Relaxed structures from a DFT study of Ti on W's site in free-standing monolayer 2H-WTe2

They can include metastable forms and reference structures, such as a clean host or a free molecule. Learned potentials proposed many of the starting structures, and made any amorphous part.

A slab (Te72TiW35), relaxed in HSE06:
108
Lattice="21.1208 0 0 -10.5604 18.2912 0 0 0 20" pbc="T T F"
Te -1.762 5.133 8.129
Te 5.235 17.251 8.13
Te 3.538 2.032 8.174
Te 7.051 2.035 8.213
Te 10.559 2.033 8.194
Te 14.086 2.023 8.199
Te 0.013 2.068 8.238
Te 1.762 5.102 8.221
Te 5.281 5.083 8.211
Te 8.804 5.083 8.195
Te 12.327 5.077 8.227
Te 15.851 5.081 8.199
Te -3.523 8.135 8.231
Te 0.004 8.139 8.209
Te 3.524 8.141 8.186
Te 7.04 8.13 8.217
Te 10.56 8.126 8.195
Te 14.08 8.131 8.194
Te -5.279 11.182 8.194
Te -1.764 11.187 8.192
Te 1.754 11.182 8.216
Te 5.272 11.169 8.186
Te 8.799 11.177 8.212
Te 12.323 11.168 8.214
Te -7.054 14.226 8.212
Te -3.525 14.229 8.214
Te -0.009 14.225 8.192
Te 3.514 14.219 8.21
Te 7.023 14.214 8.223
Te 10.57 14.211 8.176
Te 8.776 17.245 8.239
Te -8.789 17.268 8.157
Te -5.286 17.287 8.212
Te -1.762 17.272 8.193
Te 1.755 17.275 8.232
Te 17.635 2.013 8.269
W 3.51 0.037 9.999
W 10.534 0.015 10.001
W 5.271 3.038 10
W 12.323 3.016 10.001
W 1.841 3.059 9.999
W 8.82 3.062 10.001
W 15.819 3.061 10
W -1.724 3.214 9.999
W -3.49 6.06 10
W -0.055 6.095 10
W 3.528 6.138 10
W 7.05 6.086 10.001
W 10.547 6.105 10.001
W 14.11 6.111 10.001
W 1.777 9.138 10.001
W 8.815 9.142 10.002
W 12.318 9.122 10.001
W -1.746 9.174 10.001
W 5.263 9.155 10.001
W 15.814 9.162 10.001
W -7.026 12.183 10.001
W -3.52 12.182 10.001
W -0.021 12.206 10.001
W 3.535 12.184 10.001
W 7.009 12.166 10.001
W 10.565 12.208 10.001
W -5.291 15.249 10
W -1.75 15.249 10.001
W 1.743 15.217 10.001
W 8.832 15.168 10
W 12.284 15.233 10
W 5.255 15.291 10.001
Ti -10.464 18.235 9.998
W 6.916 18.178 10
W -3.503 18.284 10
W 3.568 18.284 10.001
Te 17.636 2.013 11.73
Te 3.538 2.032 11.824
Te 7.05 2.035 11.787
Te 10.559 2.033 11.808
Te 14.087 2.023 11.803
Te 0.013 2.068 11.759
Te 1.761 5.101 11.778
Te 5.28 5.082 11.789
Te 8.803 5.083 11.807
Te 12.327 5.077 11.775
Te 15.852 5.081 11.802
Te -3.523 8.134 11.77
Te 0.004 8.138 11.791
Te 3.524 8.141 11.816
Te 7.039 8.129 11.786
Te 10.561 8.126 11.807
Te 14.08 8.13 11.808
Te -5.279 11.182 11.808
Te -1.764 11.187 11.81
Te 1.754 11.182 11.786
Te 5.272 11.169 11.816
Te 8.799 11.177 11.791
Te 12.323 11.168 11.788
Te -7.054 14.226 11.788
Te -3.525 14.23 11.786
Te -0.01 14.226 11.81
Te 3.515 14.219 11.792
Te 7.024 14.215 11.779
Te 10.57 14.212 11.825
Te 8.777 17.246 11.76
Te -8.79 17.269 11.841
Te -5.287 17.288 11.787
Te -1.763 17.272 11.808
Te 1.755 17.276 11.77
Te -1.762 5.132 11.87
Te 5.236 17.252 11.871

A slab (Te72TiW35), relaxed in HSE06:
108
Lattice="21.1208 0 0 -10.5604 18.2912 0 0 0 20" pbc="T T F"
Te 3.529 2.037 8.177
Te 7.043 2.032 8.216
Te 10.557 2.034 8.203
Te 14.08 2.026 8.205
Te 17.612 2.033 8.24
Te 0.003 2.07 8.214
Te -1.766 5.118 8.161
Te 1.763 5.089 8.219
Te 5.281 5.083 8.215
Te 8.802 5.082 8.196
Te 12.322 5.079 8.213
Te 15.842 5.089 8.205
Te -3.52 8.135 8.215
Te 0.005 8.135 8.214
Te 3.521 8.136 8.19
Te 7.039 8.126 8.203
Te 10.56 8.132 8.214
Te 14.08 8.129 8.192
Te -5.276 11.176 8.215
Te -1.756 11.181 8.192
Te 1.756 11.178 8.202
Te 5.278 11.168 8.21
Te 8.795 11.181 8.205
Te 12.327 11.176 8.204
Te -7.01 14.204 8.16
Te -3.513 14.228 8.215
Te -0.002 14.223 8.202
Te 3.518 14.226 8.22
Te 7.002 14.203 8.155
Te 10.566 14.237 8.24
Te -8.766 17.258 8.211
Te -5.271 17.274 8.22
Te -1.753 17.273 8.19
Te 1.751 17.278 8.21
Te 5.242 17.254 8.156
Te 8.765 17.255 8.245
Ti 0.044 0.025 10.003
W 3.548 0.048 10.004
W 10.547 0.003 10.001
W 1.817 3.049 10.003
W 5.263 3.039 10.003
W 12.32 3.035 10.001
W 8.807 3.062 10.002
W 15.826 3.062 10.001
W -1.753 3.158 10.002
W -3.505 6.089 10.002
W -0.033 6.093 10.002
W 3.522 6.129 10.002
W 7.055 6.097 10.002
W 10.552 6.092 10.002
W 14.086 6.112 10.002
W 5.276 9.132 10.001
W 12.336 9.144 10.002
W 15.826 9.137 10.002
W -1.756 9.167 10.002
W 1.777 9.15 10.001
W 8.788 9.152 10.001
W -7.041 12.213 10.002
W -3.5 12.188 10.002
W -0.006 12.191 10.001
W 3.514 12.182 10.001
W 7.033 12.213 10.001
W 10.564 12.175 10.001
W -8.701 15.194 10.002
W -5.301 15.217 10.003
W 1.747 15.244 10.001
W 8.696 15.156 10
W -1.747 15.255 10.002
W 5.305 15.256 10
W 6.914 18.245 10.001
W -3.49 18.278 10.002
W 3.533 18.275 10.001
Te 3.53 2.038 11.83
Te 7.043 2.032 11.788
Te 10.557 2.034 11.8
Te 14.08 2.026 11.797
Te 17.612 2.032 11.763
Te 0.002 2.07 11.792
Te -1.766 5.119 11.843
Te 1.763 5.091 11.785
Te 5.281 5.084 11.788
Te 8.802 5.082 11.808
Te 12.322 5.079 11.79
Te 15.842 5.088 11.799
Te -3.52 8.135 11.789
Te 0.005 8.136 11.789
Te 3.521 8.137 11.813
Te 7.039 8.126 11.8
Te 10.559 8.132 11.789
Te 14.08 8.129 11.811
Te -5.276 11.176 11.788
Te -1.755 11.181 11.811
Te 1.757 11.179 11.801
Te 5.278 11.169 11.792
Te 8.794 11.181 11.797
Te 12.327 11.176 11.799
Te -7.011 14.203 11.844
Te -3.512 14.228 11.789
Te -0.001 14.223 11.801
Te 3.519 14.226 11.781
Te 7.003 14.203 11.845
Te 10.564 14.238 11.762
Te -8.766 17.257 11.795
Te -5.27 17.273 11.786
Te -1.752 17.273 11.813
Te 1.752 17.278 11.792
Te 5.242 17.254 11.845
Te 8.764 17.253 11.758

A slab (Te72TiW35, charge +2, net moment 2 μB), relaxed in HSE06:
108
Lattice="21.1208 0 0 -10.5604 18.2912 0 0 0 20" pbc="T T F"
Te -1.763 5.13 8.146
Te 5.236 17.253 8.145
Te 3.518 2.033 8.224
Te 7.048 2.028 8.209
Te 10.557 2.035 8.182
Te 14.076 2.028 8.207
Te 17.611 2.026 8.224
Te -0.002 2.094 8.239
Te 1.767 5.128 8.156
Te 5.278 5.088 8.202
Te 8.798 5.082 8.204
Te 12.321 5.081 8.211
Te 15.842 5.087 8.207
Te -3.526 8.136 8.211
Te 0 8.133 8.225
Te 3.528 8.137 8.204
Te 7.046 8.126 8.189
Te 10.559 8.131 8.204
Te 14.077 8.13 8.182
Te -5.277 11.169 8.203
Te -1.753 11.184 8.185
Te 1.755 11.181 8.19
Te 5.278 11.167 8.203
Te 8.794 11.176 8.202
Te 12.328 11.174 8.208
Te -7.005 14.201 8.157
Te -3.515 14.223 8.226
Te -0.002 14.217 8.185
Te 3.517 14.224 8.225
Te 7.003 14.197 8.154
Te 10.559 14.229 8.223
Te -8.747 17.245 8.227
Te 8.745 17.245 8.238
Te -5.241 17.258 8.157
Te -1.752 17.277 8.203
Te 1.751 17.277 8.211
W 10.556 0.026 10
W 8.818 3.043 10.001
W 12.304 3.031 10
W 15.839 3.048 10
W 5.29 3.058 10.001
W -1.792 3.191 10
W 1.788 3.176 10
W -3.494 6.084 10
W -0.004 6.055 10
W 3.502 6.098 10
W 7.035 6.107 10
W 10.556 6.1 10
W 14.087 6.12 10
W 5.301 9.134 10
W 8.789 9.145 10
W 12.334 9.133 10
W 15.816 9.136 10.001
W -1.771 9.176 10.001
W 1.775 9.165 10
W -7.027 12.214 10
W -3.508 12.166 10.001
W -0.001 12.195 10
W 3.511 12.171 10
W 7.03 12.209 10
W 10.558 12.181 10
W -8.712 15.161 10
W -1.73 15.246 10.001
W 1.729 15.237 10
W 8.704 15.154 10
W -5.31 15.26 10.001
W 5.315 15.267 10
W 6.9 18.247 10
Ti -10.548 18.283 10.001
W -6.925 18.256 10
W -3.531 18.27 10.001
W 3.544 18.276 10
Te 3.518 2.033 11.777
Te 7.048 2.028 11.793
Te 10.557 2.035 11.819
Te 14.076 2.028 11.794
Te 17.611 2.026 11.776
Te -0.002 2.094 11.761
Te 1.767 5.128 11.845
Te 5.278 5.088 11.799
Te 8.798 5.082 11.797
Te 12.321 5.081 11.79
Te 15.842 5.087 11.794
Te -3.526 8.136 11.79
Te 0 8.133 11.775
Te 3.528 8.137 11.797
Te 7.046 8.126 11.812
Te 10.559 8.131 11.797
Te 14.077 8.13 11.819
Te -5.277 11.169 11.798
Te -1.753 11.184 11.816
Te 1.755 11.181 11.811
Te 5.278 11.167 11.797
Te 8.793 11.176 11.798
Te 12.328 11.174 11.792
Te -7.006 14.201 11.844
Te -3.515 14.223 11.775
Te -0.002 14.217 11.816
Te 3.517 14.224 11.775
Te 7.003 14.197 11.845
Te 10.559 14.229 11.776
Te -8.747 17.245 11.773
Te 8.745 17.245 11.762
Te -5.241 17.258 11.844
Te -1.751 17.277 11.799
Te 1.751 17.277 11.789
Te -1.763 5.13 11.855
Te 5.236 17.253 11.854

A slab (Te72TiW35, charge -1, net moment 1 μB), relaxed in r2SCAN+rVV10:
108
Lattice="21.2283 0 0 -10.6142 18.3843 0 0 0 20" pbc="T T F"
Te 3.543 2.039 8.191
Te 7.08 2.04 8.21
Te 10.616 2.04 8.197
Te 14.159 2.035 8.199
Te 0.009 2.072 8.218
Te -1.767 5.145 8.153
Te 1.773 5.123 8.205
Te 5.306 5.107 8.207
Te 8.848 5.106 8.197
Te 12.39 5.103 8.215
Te 15.932 5.105 8.2
Te -3.537 8.175 8.215
Te 0.006 8.176 8.208
Te 3.542 8.179 8.19
Te 7.077 8.171 8.209
Te 10.617 8.169 8.198
Te 14.155 8.171 8.196
Te -5.301 11.235 8.195
Te -1.767 11.239 8.193
Te 1.767 11.237 8.206
Te 5.303 11.229 8.191
Te 8.845 11.237 8.208
Te 12.388 11.232 8.21
Te -7.073 14.293 8.201
Te -3.536 14.298 8.209
Te -0.002 14.296 8.194
Te 3.537 14.292 8.207
Te 7.065 14.289 8.206
Te 10.621 14.296 8.191
Te 5.276 17.343 8.154
Te 8.825 17.342 8.219
Te -8.824 17.351 8.186
Te -5.301 17.364 8.201
Te -1.766 17.358 8.194
Te 1.766 17.36 8.215
Te 17.719 2.028 8.25
W 3.565 0.014 10.001
W 10.602 0.004 9.999
W 12.387 3.044 10
W 1.818 3.092 10
W 5.301 3.057 10
W 8.857 3.068 9.999
W 15.91 3.07 10
W -1.747 3.186 10.001
W -3.515 6.115 10
W -0.026 6.126 10
W 7.083 6.122 9.999
W 10.609 6.131 10
W 14.171 6.136 10
W 3.541 6.157 10
W -1.761 9.21 9.999
W 1.783 9.192 9.999
W 5.298 9.198 10
W 8.854 9.19 10
W 12.387 9.179 10
W 15.911 9.2 10
W -3.532 12.245 9.999
W 3.545 12.246 10
W 7.054 12.241 10
W -7.057 12.25 10
W -0.008 12.261 9.999
W 10.617 12.264 10.001
W -5.307 15.321 10
W -1.756 15.321 9.999
W 1.759 15.305 10
W 5.295 15.344 10
W 8.847 15.266 10.001
W 12.386 15.29 10.001
W 6.983 18.306 10.001
Ti -10.57 18.36 10.002
W -3.523 18.371 10
W 3.56 18.373 10
Te 3.544 2.04 11.809
Te 7.081 2.04 11.79
Te 10.616 2.04 11.802
Te 14.159 2.035 11.801
Te 17.719 2.028 11.751
Te 0.009 2.073 11.784
Te -1.767 5.146 11.847
Te 1.773 5.123 11.794
Te 5.306 5.107 11.792
Te 8.848 5.105 11.802
Te 12.39 5.103 11.785
Te 15.932 5.106 11.8
Te -3.537 8.175 11.784
Te 0.006 8.176 11.791
Te 3.542 8.179 11.809
Te 7.077 8.171 11.791
Te 10.617 8.169 11.801
Te 14.155 8.171 11.803
Te -5.301 11.235 11.804
Te -1.767 11.239 11.806
Te 1.767 11.237 11.794
Te 5.303 11.229 11.809
Te 8.845 11.236 11.793
Te 12.388 11.232 11.79
Te -7.073 14.293 11.8
Te -3.535 14.298 11.791
Te -0.002 14.296 11.805
Te 3.536 14.292 11.793
Te 7.065 14.289 11.794
Te 10.62 14.296 11.81
Te 5.275 17.343 11.846
Te 8.824 17.342 11.784
Te -8.823 17.351 11.816
Te -5.3 17.363 11.8
Te -1.766 17.358 11.805
Te 1.766 17.36 11.785

A slab (Te72TiW35, charge -1, net moment 1 μB), relaxed in HSE06:
108
Lattice="21.1208 0 0 -10.5604 18.2912 0 0 0 20" pbc="T T F"
Te 3.526 2.029 8.192
Te 7.043 2.031 8.214
Te 10.559 2.032 8.198
Te 14.084 2.025 8.201
Te 0.007 2.062 8.23
Te -1.761 5.122 8.153
Te 1.76 5.096 8.211
Te 5.276 5.082 8.21
Te 8.801 5.081 8.199
Te 12.325 5.079 8.219
Te 15.849 5.082 8.201
Te -3.522 8.135 8.219
Te 0.003 8.135 8.209
Te 3.521 8.138 8.192
Te 7.038 8.13 8.211
Te 10.56 8.129 8.199
Te 14.081 8.131 8.197
Te -5.276 11.179 8.196
Te -1.761 11.183 8.195
Te 1.755 11.18 8.209
Te 5.273 11.172 8.191
Te 8.797 11.181 8.208
Te 12.324 11.176 8.213
Te -7.039 14.222 8.201
Te -3.521 14.227 8.213
Te -0.005 14.225 8.195
Te 3.516 14.221 8.209
Te 7.026 14.218 8.208
Te 10.567 14.223 8.19
Te -8.779 17.263 8.189
Te -5.276 17.277 8.203
Te -1.76 17.271 8.196
Te 1.754 17.274 8.218
Te 5.244 17.256 8.152
Te 8.779 17.255 8.228
Te 17.624 2.02 8.256
W 3.55 0.019 10.002
W 10.545 0.007 9.999
W 5.272 3.044 10.001
W 12.321 3.028 9.999
W 1.813 3.074 10.002
W 8.813 3.056 9.999
W 15.822 3.06 10
W -1.743 3.179 10.002
W -3.501 6.085 10
W -0.032 6.098 10.001
W 3.521 6.128 10
W 7.045 6.091 9.999
W 10.551 6.102 9.999
W 14.099 6.108 9.999
W 1.771 9.145 9.999
W 8.808 9.145 9.998
W 12.321 9.132 9.999
W -1.753 9.164 10
W 5.267 9.153 9.998
W 15.827 9.156 9.999
W -7.022 12.19 9.999
W -3.517 12.183 9.999
W -0.012 12.201 9.999
W 3.526 12.185 9.998
W 7.014 12.178 9.998
W 10.56 12.204 9.998
W -5.285 15.246 10
W -1.748 15.246 9.999
W 1.748 15.227 9.999
W 8.804 15.183 9.999
W 12.321 15.208 10
W 5.264 15.27 9.998
W 6.936 18.211 10
Ti -10.508 18.261 10.003
W -3.507 18.278 10
W 3.541 18.281 9.999
Te 17.623 2.019 11.745
Te 3.528 2.03 11.81
Te 7.044 2.031 11.786
Te 10.559 2.032 11.801
Te 14.083 2.025 11.798
Te 0.007 2.064 11.775
Te -1.761 5.123 11.848
Te 1.761 5.098 11.79
Te 5.277 5.083 11.79
Te 8.801 5.082 11.799
Te 12.325 5.079 11.78
Te 15.848 5.083 11.799
Te -3.522 8.136 11.781
Te 0.003 8.136 11.79
Te 3.522 8.139 11.807
Te 7.039 8.131 11.786
Te 10.56 8.129 11.798
Te 14.08 8.131 11.801
Te -5.276 11.18 11.802
Te -1.76 11.183 11.803
Te 1.755 11.181 11.789
Te 5.273 11.173 11.806
Te 8.797 11.181 11.788
Te 12.323 11.176 11.785
Te -7.039 14.221 11.798
Te -3.52 14.227 11.786
Te -0.004 14.224 11.803
Te 3.517 14.22 11.789
Te 7.027 14.217 11.788
Te 10.565 14.222 11.807
Te -8.778 17.262 11.814
Te -5.275 17.277 11.798
Te -1.759 17.271 11.803
Te 1.754 17.274 11.78
Te 5.243 17.255 11.847
Te 8.776 17.252 11.774

A slab (Te72TiW35, charge -2), relaxed in r2SCAN+rVV10:
108
Lattice="21.2283 0 0 -10.6142 18.3843 0 0 0 20" pbc="T T F"
Te 3.53 2.037 8.21
Te 7.074 2.04 8.208
Te 10.615 2.041 8.206
Te 14.157 2.037 8.209
Te 17.701 2.035 8.21
Te 0.002 2.062 8.208
Te -1.768 5.12 8.192
Te 1.77 5.121 8.191
Te 5.301 5.108 8.208
Te 8.844 5.108 8.206
Te 12.387 5.107 8.205
Te 15.929 5.106 8.208
Te -3.536 8.177 8.201
Te -0.001 8.174 8.209
Te 3.535 8.177 8.203
Te 7.073 8.173 8.205
Te 10.614 8.175 8.206
Te 14.155 8.173 8.204
Te -5.302 11.234 8.201
Te -1.767 11.237 8.202
Te 1.763 11.236 8.202
Te 5.297 11.233 8.203
Te 8.839 11.241 8.208
Te 12.385 11.241 8.207
Te -7.063 14.291 8.19
Te -3.535 14.298 8.209
Te -0.002 14.297 8.203
Te 3.53 14.296 8.21
Te 7.058 14.289 8.191
Te 10.612 14.309 8.211
Te -8.823 17.349 8.203
Te 8.824 17.348 8.206
Te -5.292 17.357 8.192
Te -1.764 17.361 8.202
Te 1.764 17.359 8.202
Te 5.291 17.354 8.192
W -1.786 3.11 9.999
W 1.788 3.113 10
W 5.304 3.063 10
W 8.848 3.064 10.001
W 12.383 3.063 10.001
W 15.928 3.061 10
W -3.528 6.144 10
W 0.001 6.13 10.001
W 3.529 6.143 10.001
W 7.076 6.132 10.001
W 10.616 6.129 10.001
W 14.155 6.131 10
W -5.302 9.195 10
W -1.773 9.201 10.002
W 1.77 9.201 10.002
W 5.302 9.194 10.002
W 8.841 9.193 10.001
W 12.387 9.193 10
W 3.528 12.249 10.003
W -7.06 12.257 10
W -3.533 12.251 10.001
W -0.002 12.257 10.003
W 7.055 12.255 10.001
W 10.612 12.259 10
W -8.811 15.281 9.999
W -5.304 15.319 10
W -1.762 15.321 10.002
W 1.757 15.32 10.003
W 5.3 15.317 10.001
W 8.807 15.278 9.999
Ti -10.612 18.378 10
W -7.024 18.374 9.999
W -3.527 18.372 10.001
W 0 18.38 10.002
W 3.527 18.368 10.002
W 7.025 18.373 10
Te 3.529 2.036 11.789
Te 7.073 2.04 11.794
Te 10.615 2.042 11.797
Te 14.157 2.038 11.793
Te 17.702 2.035 11.79
Te 0.002 2.062 11.789
Te -1.768 5.119 11.808
Te 1.769 5.12 11.81
Te 5.301 5.107 11.794
Te 8.845 5.108 11.797
Te 12.387 5.107 11.796
Te 15.93 5.106 11.792
Te -3.537 8.176 11.801
Te -0.001 8.173 11.794
Te 3.535 8.175 11.802
Te 7.074 8.173 11.798
Te 10.615 8.175 11.796
Te 14.155 8.173 11.797
Te -5.303 11.234 11.8
Te -1.769 11.236 11.802
Te 1.763 11.236 11.804
Te 5.299 11.233 11.802
Te 8.84 11.241 11.794
Te 12.385 11.242 11.793
Te -7.064 14.292 11.809
Te -3.536 14.299 11.794
Te -0.003 14.297 11.803
Te 3.531 14.297 11.795
Te 7.061 14.29 11.81
Te 10.613 14.311 11.787
Te -8.822 17.348 11.795
Te 8.824 17.348 11.793
Te -5.293 17.357 11.809
Te -1.765 17.361 11.802
Te 1.764 17.36 11.803
Te 5.293 17.355 11.81

A slab (Te72TiW35, charge -2), relaxed in HSE06:
108
Lattice="21.1208 0 0 -10.5604 18.2912 0 0 0 20" pbc="T T F"
Te 3.513 2.026 8.211
Te 7.038 2.026 8.211
Te 10.561 2.028 8.207
Te 14.084 2.026 8.21
Te 17.608 2.028 8.211
Te 0.001 2.053 8.215
Te -1.76 5.094 8.194
Te 1.76 5.094 8.194
Te 5.274 5.08 8.211
Te 8.799 5.079 8.207
Te 12.323 5.079 8.207
Te 15.847 5.081 8.211
Te -3.518 8.135 8.202
Te 0 8.132 8.209
Te 3.518 8.134 8.202
Te 7.038 8.13 8.206
Te 10.561 8.131 8.208
Te 14.084 8.13 8.206
Te -5.274 11.176 8.203
Te -1.757 11.179 8.202
Te 1.757 11.179 8.201
Te 5.274 11.176 8.202
Te 8.798 11.183 8.21
Te 12.325 11.183 8.21
Te -7.027 14.219 8.194
Te -3.517 14.224 8.21
Te 0 14.222 8.202
Te 3.517 14.224 8.209
Te 7.028 14.218 8.192
Te 10.561 14.236 8.213
Te -8.781 17.263 8.214
Te -5.268 17.267 8.196
Te -1.756 17.269 8.202
Te 1.756 17.27 8.201
Te 5.268 17.267 8.194
Te 8.781 17.264 8.213
W 5.277 3.045 10
W 8.802 3.046 10
W 12.319 3.046 10
W 15.844 3.046 10
W -1.784 3.095 10
W 1.784 3.096 10.001
W -3.511 6.114 10
W 0.001 6.1 10
W 3.511 6.113 10
W 7.04 6.099 10
W 10.561 6.096 10
W 14.081 6.099 10
W -5.275 9.147 10
W 5.276 9.147 9.999
W 8.797 9.145 10
W 12.324 9.145 10
W -1.763 9.154 10
W 1.763 9.154 9.999
W -7.022 12.193 10.001
W -3.513 12.187 10
W 0.001 12.193 9.999
W 3.514 12.186 9.999
W 7.022 12.193 9.999
W 10.561 12.196 10
W -8.768 15.199 10.001
W -5.276 15.239 10.001
W -1.751 15.24 10
W 1.751 15.24 9.999
W 5.277 15.239 9.999
W 8.768 15.199 10
Ti -10.56 18.289 10.002
W -6.988 18.286 10.002
W -3.509 18.275 10.001
W 0 18.284 10
W 3.51 18.275 10
W 6.988 18.287 10
Te 3.513 2.028 11.79
Te 7.038 2.026 11.79
Te 10.561 2.028 11.793
Te 14.083 2.026 11.789
Te 17.608 2.027 11.79
Te 0 2.054 11.787
Te -1.759 5.095 11.806
Te 1.76 5.095 11.806
Te 5.274 5.081 11.789
Te 8.799 5.079 11.793
Te 12.323 5.079 11.793
Te 15.847 5.081 11.789
Te -3.518 8.135 11.798
Te 0 8.133 11.789
Te 3.518 8.135 11.797
Te 7.038 8.13 11.793
Te 10.561 8.131 11.792
Te 14.084 8.13 11.794
Te -5.273 11.176 11.797
Te -1.756 11.179 11.798
Te 1.758 11.179 11.797
Te 5.274 11.176 11.796
Te 8.797 11.183 11.79
Te 12.324 11.183 11.79
Te -7.027 14.218 11.808
Te -3.516 14.224 11.791
Te 0.001 14.222 11.797
Te 3.517 14.224 11.789
Te 7.028 14.218 11.806
Te 10.56 14.235 11.788
Te -8.78 17.262 11.79
Te -5.267 17.267 11.806
Te -1.755 17.269 11.798
Te 1.756 17.269 11.798
Te 5.268 17.267 11.805
Te 8.78 17.262 11.789

A slab (Te72TiW35, charge -1, net moment 1 μB), relaxed in HSE06:
108
Lattice="21.1208 0 0 -10.5604 18.2912 0 0 0 20" pbc="T T F"
Te 3.527 2.03 8.191
Te 7.044 2.031 8.214
Te 10.559 2.032 8.199
Te 14.084 2.025 8.202
Te 0.008 2.062 8.226
Te -1.762 5.123 8.152
Te 1.761 5.098 8.211
Te 5.276 5.082 8.209
Te 8.801 5.082 8.2
Te 12.325 5.078 8.22
Te 15.849 5.082 8.201
Te -3.522 8.136 8.22
Te 0.003 8.136 8.209
Te 3.521 8.138 8.193
Te 7.038 8.131 8.213
Te 10.56 8.129 8.2
Te 14.08 8.131 8.199
Te -5.277 11.179 8.197
Te -1.761 11.183 8.196
Te 1.755 11.181 8.21
Te 5.273 11.172 8.193
Te 8.797 11.181 8.21
Te 12.323 11.176 8.215
Te -7.039 14.221 8.202
Te -3.521 14.227 8.214
Te -0.005 14.224 8.196
Te 3.516 14.22 8.21
Te 7.026 14.218 8.211
Te 10.566 14.222 8.191
Te -8.778 17.262 8.188
Te -5.275 17.276 8.202
Te -1.759 17.271 8.197
Te 1.754 17.274 8.22
Te 5.243 17.255 8.152
Te 8.778 17.253 8.227
Te 17.624 2.019 8.257
W 3.551 0.018 10
W 10.544 0.007 10
W 5.271 3.045 10
W 12.321 3.027 10
W 1.813 3.074 9.999
W 8.813 3.056 10
W 15.822 3.059 10
W -1.74 3.18 10
W -3.501 6.084 10
W -0.033 6.098 10
W 3.521 6.128 10
W 7.044 6.091 10
W 10.551 6.102 10
W 14.099 6.107 10
W 1.77 9.145 10
W 8.808 9.145 10
W 12.321 9.131 10
W -1.752 9.165 10
W 5.267 9.153 10
W 15.826 9.156 10
W -7.022 12.19 10
W -3.517 12.182 10
W -0.012 12.201 10
W 3.526 12.185 10
W 7.014 12.178 10
W 10.559 12.203 10
W -5.286 15.246 10
W -1.748 15.246 10
W 1.747 15.226 10
W 8.804 15.184 10
W 12.32 15.207 10
W 5.263 15.27 10
W 6.936 18.208 10
Ti -10.508 18.261 10
W -3.507 18.277 10
W 3.541 18.281 10
Te 17.625 2.019 11.743
Te 3.527 2.03 11.808
Te 7.043 2.031 11.786
Te 10.559 2.032 11.802
Te 14.084 2.025 11.799
Te 0.008 2.062 11.773
Te -1.761 5.123 11.848
Te 1.761 5.097 11.789
Te 5.276 5.082 11.79
Te 8.8 5.082 11.8
Te 12.325 5.078 11.781
Te 15.849 5.082 11.799
Te -3.522 8.136 11.781
Te 0.003 8.136 11.791
Te 3.521 8.138 11.807
Te 7.038 8.13 11.787
Te 10.56 8.129 11.801
Te 14.08 8.131 11.802
Te -5.277 11.179 11.804
Te -1.761 11.183 11.804
Te 1.755 11.181 11.79
Te 5.273 11.172 11.807
Te 8.797 11.181 11.791
Te 12.323 11.176 11.786
Te -7.039 14.222 11.798
Te -3.521 14.227 11.786
Te -0.005 14.224 11.804
Te 3.516 14.22 11.791
Te 7.026 14.218 11.789
Te 10.566 14.222 11.809
Te -8.778 17.262 11.811
Te -5.276 17.277 11.798
Te -1.76 17.271 11.804
Te 1.754 17.273 11.781
Te 5.243 17.255 11.848
Te 8.778 17.253 11.773

A slab (Te72TiW35, charge -2), relaxed in HSE06:
108
Lattice="21.1208 0 0 -10.5604 18.2912 0 0 0 20" pbc="T T F"
Te 3.512 2.028 8.213
Te 7.036 2.025 8.212
Te 10.56 2.029 8.206
Te 14.084 2.027 8.209
Te 17.609 2.029 8.212
Te 0 2.056 8.215
Te -1.76 5.096 8.195
Te 1.76 5.094 8.196
Te 5.273 5.079 8.211
Te 8.798 5.078 8.207
Te 12.323 5.079 8.207
Te 15.847 5.081 8.21
Te -3.518 8.135 8.203
Te 0 8.133 8.21
Te 3.518 8.134 8.201
Te 7.038 8.13 8.205
Te 10.561 8.131 8.206
Te 14.084 8.131 8.206
Te -5.274 11.177 8.202
Te -1.758 11.179 8.201
Te 1.757 11.179 8.2
Te 5.275 11.176 8.199
Te 8.798 11.184 8.208
Te 12.325 11.184 8.21
Te -7.028 14.22 8.195
Te -3.518 14.225 8.211
Te -0.001 14.223 8.2
Te 3.518 14.224 8.206
Te 7.03 14.22 8.192
Te 10.562 14.237 8.21
Te -8.781 17.265 8.216
Te -5.268 17.268 8.196
Te -1.757 17.27 8.202
Te 1.756 17.27 8.201
Te 5.269 17.269 8.192
Te 8.782 17.265 8.212
Ti -0.001 0.001 10.002
W 5.276 3.046 10.002
W 8.802 3.046 10
W 12.318 3.046 9.999
W 15.843 3.047 10
W -1.782 3.098 10.001
W 1.783 3.096 10.003
W -3.512 6.114 10
W 0 6.102 10.001
W 3.512 6.114 10
W 7.04 6.099 9.999
W 10.56 6.097 9.999
W 14.082 6.1 9.999
W -5.276 9.149 10
W 5.275 9.148 9.997
W 8.798 9.145 9.998
W 12.323 9.145 9.999
W -1.762 9.155 10
W 1.764 9.154 9.999
W -7.021 12.194 10
W -3.514 12.186 10
W 0 12.194 9.998
W 3.515 12.187 9.996
W 7.022 12.193 9.997
W 10.56 12.199 9.999
W -8.77 15.199 10.001
W -5.278 15.241 10.002
W -1.75 15.24 10
W 1.752 15.239 9.997
W 5.277 15.241 9.997
W 8.771 15.2 9.999
W -6.986 18.287 10.003
W -3.51 18.274 10.002
W -0.001 18.285 9.999
W 3.51 18.275 9.998
W 6.987 18.286 9.999
Te 3.512 2.028 11.792
Te 7.038 2.026 11.79
Te 10.561 2.028 11.793
Te 14.083 2.026 11.788
Te 17.608 2.028 11.788
Te -0.001 2.055 11.79
Te -1.761 5.096 11.807
Te 1.761 5.096 11.807
Te 5.274 5.081 11.79
Te 8.799 5.079 11.792
Te 12.322 5.079 11.791
Te 15.846 5.081 11.789
Te -3.518 8.136 11.797
Te 0.001 8.134 11.79
Te 3.519 8.136 11.797
Te 7.038 8.131 11.791
Te 10.56 8.132 11.791
Te 14.083 8.131 11.793
Te -5.274 11.176 11.798
Te -1.756 11.18 11.797
Te 1.759 11.18 11.795
Te 5.275 11.177 11.795
Te 8.797 11.184 11.787
Te 12.323 11.184 11.788
Te -7.028 14.219 11.807
Te -3.516 14.224 11.79
Te 0.001 14.223 11.796
Te 3.518 14.224 11.787
Te 7.028 14.219 11.803
Te 10.56 14.236 11.789
Te -8.781 17.264 11.789
Te -5.267 17.267 11.808
Te -1.755 17.269 11.798
Te 1.757 17.269 11.795
Te 5.268 17.267 11.804
Te 8.78 17.264 11.787
